Calculated properties

vdW-DF2 gives chalcopyrite GaCuS2 (I-42d) an elastic constant C33 of 85.4 GPa, an elastic constant C44 of 42.0 GPa and an elastic constant C66 of 42.2 GPa.